Calculated properties

According to r2SCAN+rVV10, 1L-Cu2WS4/1L-BiOBr has an E_bind of 10.9 meV/Å², an interfacial distance of 3.30 Å and an interfacial dipole step ΔV of 0.0307 eV.
At the r2SCAN+rVV10 level, the CuAl(11-2)/TiN(100) interface, coincidence cell 2 shows a work of separation of 1.48 J/m2, a d_min (film–substrate) of 1.98 Å and a contact potential Vc of 1.57 eV.
At the r2SCAN+rVV10 level, the hexagonal C(0001)/AlInAs2(100) [zincblende (110)] interface, coincidence cell 2 shows a d_min (film–substrate) of 3.60 Å and an interface dipole barrier of -0.226 eV.
At the r2SCAN+rVV10 with HSE06 band edges level, phosphorene on Bi2Te3 (remark: this method failed a lab check: barrier for holes) shows a barrier height for holes going from the bottom layer to the top layer of -0.242 eV.
At the r2SCAN with hybrid band edges level, a film of a-Sr0.7Zr0.3O1.3 on 4H-SiC (remark: a learned potential made the glass) shows a valence-band offset ΔEv (barrier for holes from the semiconductor into the insulator) of 2.19 eV.
According to r2SCAN+rVV10 with HSE06 band edges, C2/c Nb2O5(100) on F-43m AlP(110) has a barrier height for holes going from the film to the substrate of -2.33 eV and a barrier height for electrons going from the substrate to the film of -0.487 eV.
According to r2SCAN+rVV10, the cubic CdS(100)/monoclinic Ga2O3(100) interface has a work of separation of 0.575 J/m2, a d_min (film–substrate) of 2.32 Å and an interface dipole barrier of 0.0134 eV.
According to r2SCAN+rVV10 with HSE06 band edges, TlBiTe2(10-14) grown on MgB4(101) has a barrier height for holes going from the film to the substrate of -1.12 eV and a barrier height for electrons going from the substrate to the film of -1.60 eV.
According to r2SCAN+rVV10, the Ta4AlC3(0001)/LaMg2(111) interface has a work of separation of 2.89 J/m2, a d_min (film–substrate) of 2.98 Å and a contact potential Vc of 1.10 eV.
At the r2SCAN+rVV10 with HSE06 band edges level, Cu2CdGeTe4(001) grown on Mg2NF(001) shows a barrier height for holes going from the film to the substrate of 1.34 eV and a barrier height for electrons going from the substrate to the film of -1.81 eV.
According to r2SCAN+rVV10, the InP(110)/Mg3Nb6O11(01-12) interface has a work of separation of 1.42 J/m2, a d_min (film–substrate) of 2.28 Å and an interface dipole barrier of 1.03 eV.
According to r2SCAN+rVV10 with HSE06 band edges, 1L-GaS/1L-MoSe2 (remark: this method failed a lab check: barrier for holes) has a barrier height for holes going from the bottom layer to the top layer of 1.20 eV.
At the r²SCAN level, an amorphous SiO2–HfO2 dielectric stack incorporating a layer of Mg–Th–O with cation fractions of 50% Mg and 50% Th (remark: a learned potential made the glass) shows a threshold voltage shift of -0.279 V, an extra thickness of 2.32 Å and a relative energy per cation (crystalline oxide = 0) of 0.284 eV.
According to r2SCAN+rVV10, the Al(100)/monoclinic HfZrO4(001) [ferroelectric hafnia (100)] interface, coincidence cell 3 (remark: this method failed a lab check: work of separation) has a work of separation of 1.12 J/m2.
At the r2SCAN+rVV10 level, the CsS(011)/RuP2(010) interface shows a work of separation of 0.324 J/m2, a d_min (film–substrate) of 3.48 Å and an interface dipole barrier of -2.32 eV.
According to a dielectric-dependent hybrid with spin–orbit coupling, β-Ga2O3/β-In0.5Ga1.5O3 on β-In0.25Ga1.75O3(001) has a barrier height for electrons going from the first layer to the second layer of -0.237 eV, a calculated band gap Eg of the first layer of 4.80 eV and a calculated band gap Eg of the second layer of 4.56 eV.
According to HSE06 with spin–orbit coupling, the GaSb–In0.3125Al0.25Ga0.4375As0.75Sb0.25 heterointerface grown on GaSb(001) has a barrier height for holes going from the first layer to the second layer of 0.318 eV and a calculated band gap Eg of the first layer of 0.589 eV.
At the r2SCAN+rVV10 level, the RbIO3(11-20)/AlGaAs2(112) [zincblende (110)] interface shows a work of separation of 0.598 J/m2, a d_min (film–substrate) of 1.84 Å and an interface dipole barrier of -1.81 eV.
According to r2SCAN+rVV10 with HSE06 band edges, a Cu(110) contact to La2Hf2O7(110) (remark: this method failed a lab check: a barrier's change between two metals on one substrate) has a barrier height ΦBn of 2.18 eV and a barrier height ΦBp of 3.72 eV.
According to r2SCAN+rVV10, the K(100)/MgO(100) interface has a d_min (film–substrate) of 3.11 Å and an interface dipole barrier of 0.381 eV.
At the r2SCAN+rVV10 level, the WSe2(0001)/Ca2SnO4(010) interface shows a work of separation of 0.513 J/m2, a d_min (film–substrate) of 3.21 Å and an interface dipole barrier of 0.494 eV.
At the r2SCAN+rVV10 level, the MoSi2(110)/InGa3N4(010) [wurtzite (11-20)] interface shows a d_min (film–substrate) of 1.81 Å and an interface dipole barrier of 0.0206 eV.
At the r2SCAN+rVV10 level, the Nb(110)/GaSb(110) interface (remark: this method failed a lab check: work of separation) shows a work of separation of 2.39 J/m2.
At the r2SCAN+rVV10 level, the TiN(100)/Ba3As14(001) interface shows a d_min (film–substrate) of 2.63 Å and an interface dipole barrier of -2.34 eV.
According to r2SCAN+rVV10 with HSE06 band edges, Au2O3(010) grown on YOF(0001), coincidence cell 2 has a barrier height for holes going from the film to the substrate of 1.21 eV and a barrier height for electrons going from the substrate to the film of -2.95 eV.
At the r2SCAN+rVV10 level, the Nb(110)/monoclinic MoTe2(001) interface shows a work of separation of 1.72 J/m2, a d_min (film–substrate) of 2.72 Å and a contact potential Vc of 0.0301 eV.
According to r2SCAN+rVV10 with HSE06 band edges, an Ag(110) contact to BaTe2(112) (remark: this method failed a lab check: a barrier's change between two metals on one substrate) has a barrier height ΦBn of 0.784 eV and a barrier height ΦBp of 0.296 eV.
At the r2SCAN+rVV10 with HSE06 band edges level, YScO3(100) grown on HgF2(110) shows a barrier height for holes going from the film to the substrate of 1.72 eV and a barrier height for electrons going from the substrate to the film of 5.54 eV.
According to r2SCAN+rVV10, R-3m Bi2Te3(0001) on Cmcm BaZnOS(001) has a work of separation of 0.246 J/m2, a d_min (film–substrate) of 3.36 Å and an interface dipole barrier of 0.305 eV.
At the r2SCAN+rVV10 level, the CuInSe2(110)/tetragonal BaTiO3(110) interface shows a work of separation of 0.992 J/m2, a d_min (film–substrate) of 1.98 Å and an interface dipole barrier of 1.34 eV.
According to r2SCAN+rVV10, K(110) on TaN-ended TaN(11−21) (ε-TaN structure) has a work of separation of 0.870 J/m2, an interfacial work of adhesion (bounded above by 2γ of the metal) of 0.265 J/m2, a contact angle θ of 0 deg and a film–substrate separation of 2.36 Å.
According to r2SCAN+rVV10, 1L-LaOBr/1L-GaS has an E_bind of 11.0 meV/Å², an interfacial distance of 3.46 Å and an interfacial dipole step ΔV of -0.0324 eV.